Computed values

EuBeSiO₄ (Cc) was studied in PBE, where its ρ_calc equals 4.90 g cm⁻³, its decomposition energy (negative if stable) equals -2 meV atom⁻¹ and its crystal binding energy relative to isolated atoms equals 6.12 eV/atom.
Within r2SCAN, Sr3Ho4O9 (R32) is found to have a ρ_calc of 6.97 g cm⁻³ and a decomposition energy (negative if stable) of 76 meV atom⁻¹.
Within r2SCAN+rVV10, VOsSb (F-43m) is found to have a ρ_calc of 11.01 g cm⁻³ and a crystal binding energy relative to isolated atoms of 5.60 eV/atom.
Within r2SCAN+U, NiFe₂F₆ (C2/m) is found to have a ρ_calc of 4.53 g cm⁻³ and a decomposition energy (negative if stable) of 56 meV atom⁻¹.